Computed values

| compound | symmetry | functional | remark | formation enthalpy [eV per atom] |
|---|---|---|---|---|
| AuFe₂Ta₃ | #123 | PET-OMat-S (machine-learned potential) | - | -0.10 |
| N₂S₆V | #146 | HSE06+D3(BJ) | doubtful: it includes the strain energy of another functional's geometry | 0.11 |